{"compound": "In_1 on clean InP(110)", "method": "rev-vdW-DF2", "remark": "the same calculation in r2SCAN+rVV10 missed its lab check on barriers", "hopping diffusion barrier in the easiest direction [eV]": 0.168, "hopping diffusion barrier in the second easiest direction [eV]": 0.498}
{"compound": "non-crystalline In–Ga–Zn oxide with [In]:[Ga]:[Zn] = 1:3:6", "system": "O atom (neighbours Ga at 1.83 Å (which has 4 O), Zn at 1.94 Å (4 O), In at 2.18 Å (5 O)), sample 3, generated by quenching, no defect introduced", "method": "r2SCAN ΔSCF", "remark": "not checked against measurements; a learned potential made the glass", "core-level O 1s binding-energy shift (relative to its element's mean in the defect-free film) [eV]": -0.14}
{"compound": "amorphous In-Ga-Zn oxide (In:Ga:Zn = 1:4:1)", "system": "Ga atom (bonded to 4 O; 2.92 Å from the defect) at an O vacancy (charge +2; the missing O was bonded to 1 In and 2 Ga; nearest metals Ga at 2.4 Å, In at 2.5 Å, Ga at 2.9 Å, Ga at 2.9 Å and Ga at 3.3 Å)", "method": "HSE06 on r2SCAN geometries", "remark": "such values missed their lab check; a learned potential made the glass", "quadrupole coupling C_Q of ⁷¹Ga [MHz]": 56.2}
{"compound": "low-density a-InGaZnO4 (ρ = 4.75 g/cm³)", "system": "O atom (bonded to 1 Ga and 2 Zn; 2.74 Å from the defect) at an O vacancy (charge +2; the missing O was bonded to 1 In, 1 Ga and 1 Zn; nearest metals Zn at 2.0 Å, In at 2.3 Å, Ga at 2.9 Å, Zn at 3.2 Å and Ga at 3.3 Å)", "method": "HSE06 on r2SCAN geometries", "remark": "such values missed their lab check; a learned potential made the glass", "quadrupole coupling C_Q of ¹⁷O [MHz]": 5.55}
{"compound": "interstitial F at the metastable form of the coincidence interface of Si-terminated NiSi2(111) with O-terminated α-quartz SiO2(0001)", "system": "A = 0.88 nm² per solute, coincidence lattice of 7:4 surface meshes, azimuthal rotation 19.1°, SiO2 strained by 2.4% and 2.4%", "method": "RPBE", "remark": "not checked against measurements; an idealized interface, with no sites tried inside the SiO2; the partner has distorted; the clean interface may be only metastable", "segregation energy from an interstitial site in bulk NiSi2 (negative if bound) (most stable site) [eV]": -3.61}
{"compound": "β-Si3N4(0001) with 6.0 × 10¹⁴ NH2/cm² and 6.0 × 10¹⁴ NH/cm²", "system": "etch step (*N)2(*NH)Si(SH) + HF(g) + H2O(g) → (*N)2(*NH)SiF + H2O(g) + H2S(g) (HF replacing SH, with H2O as the proton's relay), 1.50 nm² surface cell", "method": "RPBE//r2SCAN+rVV10", "remark": "r2SCAN+rVV10 missed its lab check on barriers; a barrierless path may exist; a higher saddle may lie on the way; a lower adsorbed state, with the proton already passed, may exist", "activation barrier (from the adsorbed state) [eV]": 1.91}
{"compound": "non-crystalline In–Ga–Zn oxide with [In]:[Ga]:[Zn] = 1:2:1", "system": "nearest metal to an H on metal at interstitial H (charge -1)", "method": "DFT (r2SCAN)", "remark": "such values missed their lab check; a learned potential made the glass; most sites include a lasting rearrangement of the glass; most sites probably have a lower form", "size of the quadrupole coupling C_Q of ⁶⁷Zn (mean over 8 sites where that is Zn) [MHz]": 23.4, "size of the quadrupole coupling C_Q of ⁶⁷Zn (lowest of 8 sites where that is Zn) [MHz]": 12.5, "size of the quadrupole coupling C_Q of ⁶⁷Zn (highest of 8 sites where that is Zn) [MHz]": 36.1, "scatter (1σ) of the size of the quadrupole coupling C_Q of ⁶⁷Zn (over 8 sites where that is Zn) [MHz]": 7.7, "size of the quadrupole coupling C_Q of ⁷¹Ga (mean over 5 sites where that is Ga) [MHz]": 20.5, "size of the quadrupole coupling C_Q of ⁷¹Ga (lowest of 5 sites where that is Ga) [MHz]": 9.1}
{"compound": "CH2CHCH2* on Ni/Si-terminated NiSi(111)", "system": "surface cell area 1.16 nm²", "method": "RPBE//rev-vdW-DF2", "remark": "not checked against measurements; the surface itself rearranges; lies above a mixture of thinner and denser layers in rev-vdW-DF2", "mean formation energy per adsorbate (4.3 per nm², against CH4(g) and H2(g)) [eV]": 3.36}
{"compound": "second transition state in the aqueous cleavage of the Si-N bond of SiH2(NH2)-NHSiH3 (a cluster model of hydrogen-rich nitride or polysilazane) by F⁻", "system": "3 further explicit waters, etchant at 1 mol/L, associative path; at this point: H transfer", "method": "B3LYP-D4/C-PCM", "Si-N distance (bond to the leaving group) [Å]": 1.763, "magnitude of the imaginary frequency [cm-1]": 805}
{"compound": "the reaction CCHCCHCHCHCO* → CCHCHCHCCHC* + O* on Rh(111)", "method": "harmonic transition-state theory on rev-vdW-DF2", "remark": "this method missed its lab check on barriers", "log10 of the forward rate constant in s⁻¹ (200 °C)": -3.1, "log10 of the forward rate constant in s⁻¹ (300 °C)": -0.3, "log10 of the forward rate constant in s⁻¹ (400 °C)": 1.7, "log10 of the backward rate constant in s⁻¹ (300 °C, per site at unit coverages)": -1.4}
{"compound": "the reaction ScCp2Cl* + Al(CH3)2* → ScCp2* + Al(CH3)2Cl* on Al/Sc-terminated Al3Sc(111)", "method": "r2SCAN+rVV10//rev-vdW-DF2", "remark": "this method puts whole depositions too far uphill", "reaction energy (each species adsorbed separately) [eV]": 0.20}
{"compound": "Hf0.5Zr0.5O2 in the polar orthorhombic Pca2_1 structure with Gd replacing 12.5% and Ti replacing 6.25% of the cations, charge-balanced by vacancies on 3.12% of the O sites", "system": "zero pressure, one Hf13Zr13Gd4Ti2O62 SQS", "method": "hybrid DFT (HSE06)", "remark": "the polar phase is strongly distorted", "mean static permittivity (at fixed strain)": 24.8, "static permittivity along the long axis a (at fixed strain)": 21.3, "static permittivity along b (at fixed strain)": 25.7, "static permittivity along the polar axis c (at fixed strain)": 27.3}
{"compound": "atomic sulfur adsorbed on the Al–Ni-terminated (110) surface of NiAl", "system": "1.4 S/nm², most stable site", "method": "rev-vdW-DF2", "height of S above the clean surface's top atoms [Å]": 1.39, "distance from S to the nearest Ni [Å]": 2.25, "distance from S to the nearest Al [Å]": 2.45, "Bader charge of S [e]": -1.05}
{"compound": "gaseous ZnBr", "system": "name: zinc monobromide", "method": "B2GP-PLYP-D3(BJ)//ωB97X-D3(BJ)", "remark": "not checked against measurements", "vertical ionization energy [eV]": 8.76, "adiabatic ionization energy [eV]": 8.67, "vertical electron affinity [eV]": 1.90, "adiabatic electron affinity [eV]": 2.18, "anion vertical detachment energy [eV]": 2.60}
{"compound": "single gas-phase pair of neutral Br and Y atoms", "system": "lowest-energy electronic solution found, vs. two non-interacting atoms", "method": "scalar-relativistic MP2", "remark": "not checked against measurements", "interaction energy (1.5 Å apart) [eV]": 24.27, "interaction energy (1.6 Å apart) [eV]": 14.91, "interaction energy (1.8 Å apart) [eV]": 3.790, "interaction energy (2 Å apart) [eV]": -1.581, "interaction energy (2.2 Å apart) [eV]": -3.984}
{"compound": "bond-breaking step that turns adsorbed TiBr4 into adsorbed TiBr3 plus bromine adatom on N/Ti-terminated TiN(100)", "method": "RPBE//rev-vdW-DF2", "activation barrier from the adsorbed reactant [eV]": 0.89, "energy of the transition state relative to the gas-phase reactant [eV]": -1.05}
{"compound": "Si at the coincidence interface of Mo(110) with N-terminated TiN(111)", "system": "one solute atom per 0.98 nm², matched at 14:13 surface cells, rotated by 0.8°, TiN strained by 0.2% and -2.7%", "method": "DFT (r2SCAN)", "remark": "not checked against measurements; an idealized interface, with no sites tried inside the TiN; the fracture surfaces are metastable", "free-surface segregation energy from a substitutional site in bulk Mo (negative if bound) (solute on the Mo fracture surface) [eV]": -1.61}
{"compound": "single gas-phase pair of neutral Co and Pt atoms", "system": "lowest-energy electronic solution found, vs. two non-interacting atoms", "method": "scalar-relativistic CCSD(T)", "remark": "not checked against measurements", "interaction energy (0.35 Å apart) [eV]": 7508.4, "interaction energy (0.9 Å apart) [eV]": 247.3}
{"compound": "elementary step SiH3Cl* + * → SiH2Cl* + H* on Cu(111)", "method": "RPBE//rev-vdW-DF2", "energy of the transition state relative to the gas-phase reactant [eV]": 0.47}
{"compound": "SiO2", "system": "Si primary knock-on atom (PKA), α-quartz form, 0 K, 180-atom system, knock-on in the [0.5 0.5 -1 -0.51] direction of an atom with 4 bonded O neighbours, aimed 36° away from one, initial line of flight missing the O site 3.4 Å ahead by 0.7 Å", "method": "r2SCAN molecular dynamics", "remark": "this method missed its lab check in oxides; from the kinematics of one head-on collision with a free atom", "minimum H ion energy to give the threshold recoil (for any lasting damage) [eV]": 280, "minimum He ion energy to give the threshold recoil (for any lasting damage) [eV]": 85.6, "minimum B ion energy to give the threshold recoil (for any lasting damage) [eV]": 46.6, "minimum F ion energy to give the threshold recoil (for any lasting damage) [eV]": 38.8, "minimum Ar ion energy to give the threshold recoil (for any lasting damage) [eV]": 38.6, "minimum As ion energy to give the threshold recoil (for any lasting damage) [eV]": 47.1}
{"compound": "tetragonal (P42/nmc) ZrO2 with Y on 12.5% of the cation sites and compensating vacancies on 3.12% of the O sites, with the dopants clustered on neighbouring sites", "system": "stress-free, Zr28Y4O62 cell", "method": "r2SCAN+rVV10", "remark": "this method missed its lab check", "mean static permittivity (at fixed strain)": 41.7, "lowest principal static permittivity (at fixed strain)": 21.1, "middle principal static permittivity (at fixed strain)": 50.9, "highest principal static permittivity (at fixed strain)": 53.2}
{"compound": "amorphous MoO3 slab with a surface OH density of 4.1 per nm², modeling the native oxide on molybdenum", "system": "reaction O-H* + RuO4 → O-RuO3(OH)*, 1.46 nm² surface unit cell, gas-phase pressure of 10 Pa", "method": "transition-state theory on HSE06-D3(BJ)//r2SCAN+rVV10", "remark": "r2SCAN+rVV10 missed its lab check on sticking probabilities; an upper limit; from a constrained structure, not a true saddle; one patch of a glass that a learned potential made; with estimated vibrations", "log10 of the rate constant of the reaction from the adsorbed state in s⁻¹ (250 °C)": 2.5}
{"compound": "single gas-phase pair of neutral Ti and Co atoms", "system": "unrestricted formalism, lowest electronic state obtained", "method": "scalar-relativistic r2SCAN", "net number of unpaired spins (0.5 Å apart)": 1, "net number of unpaired spins (0.6 Å apart)": 1, "net number of unpaired spins (0.7 Å apart)": 1, "net number of unpaired spins (0.8 Å apart)": 1, "net number of unpaired spins (0.9 Å apart)": 1, "net number of unpaired spins (1 Å apart)": 1}
{"compound": "OSG (SiCOH) with one methyl group per Si atom (modeled as Si22C22O33H66)", "system": "reaction Si-O + HBr → Si-Br + H-O of one molecule with one Si-O bond, site selected as typical, Si–O distance 1.63 Å, first shell of 3 O and 1 C for the attacked Si and 2 Si for the leaving O, Si–O–Si = 133°", "method": "r2SCAN on r2SCAN+rVV10 geometries", "remark": "barely checked against measurements; the glass is a bond-switching model; probably about 0.2 eV too low, to judge by coupled cluster on molecules", "transition-state energy (relative to the free gas and the empty glass) [eV]": 1.53, "activation barrier (from the molecule's lowest state beside the bond) [eV]": 1.20}